Computed values

| Formula | Case | Theory | Remark | Result |
|---|---|---|---|---|
| a-Si3N4 slab terminated by NH2 (4.3 nm⁻²) and NH (4.3 nm⁻²) | reaction NH2* + MeSH → SMe* + NH3 (MeSH = methanethiol), surface cell area 1.16 nm² | ωB97M-V//r²SCAN+rVV10 | r2SCAN+rVV10 missed its lab check on barriers; its edge-sharing tetrahedra may be unusually reactive; one patch of a glass that a learned potential made; the slab has a lower form | transition-state energy relative to the adsorbed state 1.14 eV; TS energy relative to separated reactants 0.56 eV |
| amorphous SiO2 with 4.1 OH per nm² | reaction O-H* + O-HfBr3* → (O)2HfBr2* + HBr (later ligand exchange; following O-H* + HfBr4 → O-HfBr3* + HBr; the grafted Hf is bonded to one O and one OH of the surface), 1.45 nm² cell | RPBE//r²SCAN+rVV10 | r2SCAN+rVV10 missed its lab check on barriers; one patch of a glass that a learned potential made | ΔE‡ 0.81 eV; barrier for the back reaction of the adsorbed products 0.28 eV; effective energy barrier including the desorption step (largest climb from any state to any later state) 0.81 eV |
| clean (010) facet of β-Ga2O3 | ligand transfer O* + SiF4 → O-SiF3* + F*, which hands F to a top Ga atom (originally bonded to 3 O), 1.37 nm² supercell | rev-vdW-DF2//r²SCAN+rVV10 | not checked against measurements; a higher saddle may lie on the way; the saddle covers only a later part of the step; the surface is metastable, as it has a lower form | intrinsic barrier from the adsorbed state 0.13 eV; TS energy relative to separated reactants -1.46 eV |
| clean monoclinic HfO2(-111) surface | etch step CF4(g) → CF3 (on 1 O) + F (on 1 Hf) (CF4 breaking its C-F bond), 1.31 nm² supercell | ωB97M-V//r²SCAN+rVV10 | not checked against measurements | intrinsic barrier from the adsorbed state 2.27 eV; TS energy relative to separated reactants 1.85 eV; reverse activation energy 4.09 eV; E_a,overall (largest rise from any state to a later one) 2.27 eV |
| bare Ru(0001) surface | reaction aniline → NHPh* + H* (dissociative adsorption), 1.01 nm² supercell | rev-vdW-DF2//r²SCAN+rVV10 | r2SCAN+rVV10 missed its lab check on barriers | forward reaction barrier from the adsorbed state 0.91 eV; transition state energy with respect to the isolated reactants -2.12 eV; reverse activation energy 0.61 eV |
| Si(111) covered by 1 ML H (one per top Si atom) | etch step (*Si)GeCl3 + HF(g) → *SiH + GeCl3F(g) (HF breaking the last Ge-Si back bond), 1.15 nm² supercell | ωB97M-V//r²SCAN+rVV10 with a CCSD(T) cluster correction | r2SCAN+rVV10 missed its lab check on barriers | intrinsic barrier from the adsorbed state 2.74 eV; TS energy relative to separated reactants 2.52 eV; E_TS − E_products(ads) 2.43 eV |
| otherwise H-saturated Si(001)(2×1) | reaction GeCl4(g) → GeCl3* + Cl* (dissociative adsorption; GeCl3 goes to the Si atom and Cl to the Ge atom) at neighbouring atoms of two dimers in one row (bare Si and bare Ge), 2.36 nm² supercell | r²SCAN+rVV10 | this method missed its lab check on barriers; a lower path may exist | forward reaction barrier from the adsorbed state 0.19 eV; transition state energy with respect to the isolated reactants -0.19 eV; reverse activation energy 2.63 eV; E_a,overall (largest energy increase from any state to a later one) 0.19 eV |
| amorphous MoO3, OH coverage 4.1 nm⁻² (native MoOx model) | reaction O-H* + MoO2Cl2 → O-MoO2Cl* + HCl at a full inhibitor layer of aniline (bound by aniline + OH* → C6H6N* + H2O; 2.7 per nm²), less one molecule per cell,, surface cell area 1.46 nm² | r²SCAN+rVV10 | not checked against measurements; a structure isn't fully relaxed; from a constrained structure, not a true saddle; one patch of a glass that a learned potential made | transition-state energy relative to the adsorbed state 0.93 eV |